DFT results

r²SCAN ΔSCF on r²SCAN+rVV10 geometries run on fluorinated monoclinic HfO2(-111) with a surface F density of 18.3 × 10¹⁴ cm⁻², C atom (bonded to 2 H, O and C; C-O 1.46 Å, C-C 1.50 Å) of intact adsorbed Si(OEt)4, coverage 0.76 per nm² (remark: its lab check passed, but had no case like this; the surface is metastable, as it has a lower form; a bond of the surface opens) finished: BE(C 1s) relative to E_vac of the surface prior to adsorption (single-line experimental calibration) = 292.88 eV